We ran r2SCAN+rVV10, for the best-conducting or the mean polarisation on CsRh2Si2 (space group I4/mmm) and found that its lowest plasmon energy for the electric field along the most conductive direction or averaged over directions is 19.58 eV.
We ran r2SCAN, for the best-conducting or the mean polarisation on SnSc₂P (space group No. 166) (remark: above a zero of ε1 at 0.74 eV that is too damped to count) and found that its lowest plasmon energy for the electric field along the most conductive direction or averaged over directions is 15.89 eV.
We ran r2SCAN, for the best-conducting or the mean polarisation on Ni₅SiB₂ (space group No. 140) (remark: above a zero of ε1 at 2.94 eV that is too damped to count) and found that its lowest plasmon energy for the electric field along the most conductive direction or averaged over directions is 22.60 eV.
When Sr6PdCd2 (space group P-62m) (wavelength: 633, thickness: 10) is calculated with PBEsol, for the best-conducting or the mean polarisation, the lowest plasmon energy for the electric field along the most conductive direction or averaged over directions is 8.25 eV.
When LiRhIn2 (space group Fm-3m) is calculated with r2SCAN, for the best-conducting or the mean polarisation (remark: above a zero of ε1 at 2.08 eV that is too damped to count), the lowest plasmon energy for the electric field along the most conductive direction or averaged over directions is 11.94 eV.
We ran r2SCAN+rVV10, for the best-conducting or the mean polarisation on NbSnSb (space group Fmmm) and found that its lowest plasmon energy for the electric field along the most conductive direction or averaged over directions is 16.82 eV.
When SrIrGe3 (space group I4mm) (wavelength: 532, thickness: 10) is calculated with PBEsol, for the best-conducting or the mean polarisation (remark: above a zero of ε1 at 1.10 eV that is too damped to count), the lowest plasmon energy for the electric field along the most conductive direction or averaged over directions is 15.41 eV.
We ran r2SCAN+rVV10, for the best-conducting or the mean polarisation on CuSe (space group No. 129) and found that its lowest plasmon energy for the electric field along the most conductive direction or averaged over directions is 2.25 eV.
When Bi₃La₃Te₂ (space group No. 139) (wavelength: 633, thickness: 10) is calculated with r2SCAN, for the best-conducting or the mean polarisation, the lowest plasmon energy for the electric field along the most conductive direction or averaged over directions is 13.65 eV.
When Th2Al2B9 (space group I4/mmm) is calculated with r2SCAN, for the best-conducting or the mean polarisation (remark: above a zero of ε1 at 2.34 eV that is too damped to count), the lowest plasmon energy for the electric field along the most conductive direction or averaged over directions is 17.45 eV.
We ran r2SCAN, for the best-conducting or the mean polarisation on IrZr₂ (space group No. 140) (wavelength: 633, thickness: 10) (remark: above a zero of ε1 at 2.65 eV that is too damped to count) and found that its lowest plasmon energy for the electric field along the most conductive direction or averaged over directions is 16.04 eV.
We ran PBE, for the best-conducting or the mean polarisation on Au₂MgY (space group No. 225) (wavelength: 633, thickness: 10) and found that its lowest plasmon energy for the electric field along the most conductive direction or averaged over directions is 11.12 eV.
We ran r2SCAN+rVV10, for the best-conducting or the mean polarisation on Hg₃I (space group No. 189) (remark: above a zero of ε1 at 4.26 eV that is too damped to count) and found that its lowest plasmon energy for the electric field along the most conductive direction or averaged over directions is 5.77 eV.
When LuSe₃ (space group No. 63) is calculated with r2SCAN+rVV10, for the best-conducting or the mean polarisation, the lowest plasmon energy for the electric field along the most conductive direction or averaged over directions is 19.32 eV.
When Li2Hg3PbBi4 (space group Pmmm) is calculated with r2SCAN+rVV10, for the best-conducting or the mean polarisation (remark: above a zero of ε1 at 5.41 eV that is too damped to count), the lowest plasmon energy for the electric field along the most conductive direction or averaged over directions is 12.26 eV.
When KNa2Li2Bi4 (space group I4mm) is calculated with r2SCAN+rVV10, for the best-conducting or the mean polarisation, the lowest plasmon energy for the electric field along the most conductive direction or averaged over directions is 11.32 eV.
When Li2CuAl (space group F-43m) is calculated with r2SCAN, for the best-conducting or the mean polarisation, the lowest plasmon energy for the electric field along the most conductive direction or averaged over directions is 2.93 eV.
When BiSrI (space group No. 139) is calculated with r2SCAN+rVV10, for the best-conducting or the mean polarisation, the lowest plasmon energy for the electric field along the most conductive direction or averaged over directions is 2.47 eV.
We ran r2SCAN, for the best-conducting or the mean polarisation on MgAgSb (space group F-43m) and found that its lowest plasmon energy for the electric field along the most conductive direction or averaged over directions is 0.55 eV.
We ran r2SCAN, for the best-conducting or the mean polarisation on Li3Zn (space group P-3m1) (wavelength: 300, thickness: 10) and found that its lowest plasmon energy for the electric field along the most conductive direction or averaged over directions is 9.84 eV.
When YScCo4Ge2Si2 (space group P4/mmm) is calculated with r2SCAN, for the best-conducting or the mean polarisation (remark: above a zero of ε1 at 1.76 eV that is too damped to count), the lowest plasmon energy for the electric field along the most conductive direction or averaged over directions is 18.78 eV.
When TiOF (space group No. 123) is calculated with r2SCAN+rVV10, for the best-conducting or the mean polarisation, the lowest plasmon energy for the electric field along the most conductive direction or averaged over directions is 3.05 eV.
When SnSiP (space group No. 164) (wavelength: 633, thickness: 10) is calculated with r2SCAN, for the best-conducting or the mean polarisation, the lowest plasmon energy for the electric field along the most conductive direction or averaged over directions is 16.15 eV.
When GaPd₂Y (space group No. 225) is calculated with r2SCAN, for the best-conducting or the mean polarisation, the lowest plasmon energy for the electric field along the most conductive direction or averaged over directions is 13.31 eV.